At the r2SCAN level, GaMoNb14 (space group #123) shows an interband contribution to ε_2 at 0.5 eV of 110, an interband contribution to ε_2 at 0.75 eV of 77, an interband contribution to ε_2 at 1 eV of 52, an interband contribution to ε_2 at 1.25 eV of 40, an interband contribution to ε_2 at 1.5 eV of 34 and an interband contribution to ε_2 at 2 eV of 22. At the r2SCAN level, GaIr2Li6 (space group #166) shows an interband contribution to ε_2 at 0.5 eV of 15, an interband contribution to ε_2 at 0.75 eV of 12, an interband contribution to ε_2 at 1 eV of 15, an interband contribution to ε_2 at 1.25 eV of 23, an interband contribution to ε_2 at 1.5 eV of 21 and an interband contribution to ε_2 at 2 eV of 16. According to r2SCAN, Ga4Cu3RuY2 (space group #115) has an interband contribution to ε_2 at 0.5 eV of 79, an interband contribution to ε_2 at 0.75 eV of 75, an interband contribution to ε_2 at 1 eV of 42, an interband contribution to ε_2 at 1.25 eV of 30, an interband contribution to ε_2 at 1.5 eV of 23 and an interband contribution to ε_2 at 2 eV of 14. At the r2SCAN level, Ru2In2Ga (space group P4/mbm) shows an interband contribution to ε_2 at 0.5 eV of 18, an interband contribution to ε_2 at 0.75 eV of 17, an interband contribution to ε_2 at 1 eV of 22, an interband contribution to ε_2 at 1.25 eV of 16, an interband contribution to ε_2 at 1.5 eV of 10 and an interband contribution to ε_2 at 2 eV of 14. At the r2SCAN level, Au5Pd6Sc (space group #71) shows an interband contribution to ε_2 at 3 eV of 13 and an interband contribution to ε_2 at 5 eV of 5.7. According to r2SCAN, Y2RhIr (space group P4/mmm) has an interband contribution to ε_2 at 0.5 eV of 115, an interband contribution to ε_2 at 0.75 eV of 70, an interband contribution to ε_2 at 1 eV of 42, an interband contribution to ε_2 at 1.25 eV of 26, an interband contribution to ε_2 at 1.5 eV of 18 and an interband contribution to ε_2 at 2 eV of 9.4. At the r2SCAN level, ordered W0.5Mo0.5Ni3 (space group #25) shows an interband contribution to ε_2 at 3 eV of 28 and an interband contribution to ε_2 at 5 eV of 9.3. According to r2SCAN, ScSi2 (space group #141) has an interband contribution to ε_2 at 0.5 eV of 71, an interband contribution to ε_2 at 0.75 eV of 40, an interband contribution to ε_2 at 1 eV of 22, an interband contribution to ε_2 at 1.25 eV of 21, an interband contribution to ε_2 at 1.5 eV of 16 and an interband contribution to ε_2 at 2 eV of 20. At the r2SCAN level, Ti6BSe2 (space group P-62m) shows an interband contribution to ε_2 at 0.5 eV of 66, an interband contribution to ε_2 at 0.75 eV of 41, an interband contribution to ε_2 at 1 eV of 34, an interband contribution to ε_2 at 1.25 eV of 37, an interband contribution to ε_2 at 1.5 eV of 32 and an interband contribution to ε_2 at 2 eV of 26. At the r2SCAN level, PtCaGe2Si (space group #107) shows an interband contribution to ε_2 at 3 eV of 21 and an interband contribution to ε_2 at 5 eV of 7.7. At the r2SCAN level, Cu12Pt3Ni (space group #123) shows an interband contribution to ε_2 at 0.5 eV of 19, an interband contribution to ε_2 at 0.75 eV of 27, an interband contribution to ε_2 at 1 eV of 38, an interband contribution to ε_2 at 1.25 eV of 30, an interband contribution to ε_2 at 1.5 eV of 25 and an interband contribution to ε_2 at 2 eV of 17. According to r2SCAN+rVV10, InAgSbSe4 (space group #74) has an interband contribution to ε_2 at 3 eV of 11 and an interband contribution to ε_2 at 5 eV of 8.5. According to r2SCAN, Pd4Ag3Au4 (space group Immm) has an interband contribution to ε_2 at 3 eV of 10 and an interband contribution to ε_2 at 5 eV of 4.9. At the r2SCAN level, Pt2IrSb6 (space group #162) shows an interband contribution to ε_2 at 3 eV of 24 and an interband contribution to ε_2 at 5 eV of 8.1. At the r2SCAN level, ZrTiMoCu (space group F-43m) shows an interband contribution to ε_2 at 0.5 eV of 55, an interband contribution to ε_2 at 0.75 eV of 73, an interband contribution to ε_2 at 1 eV of 57, an interband contribution to ε_2 at 1.25 eV of 50, an interband contribution to ε_2 at 1.5 eV of 35 and an interband contribution to ε_2 at 2 eV of 26. According to r2SCAN, Rh2PrB2C (space group #139) has an interband contribution to ε_2 at 3 eV of 15 and an interband contribution to ε_2 at 5 eV of 7.3.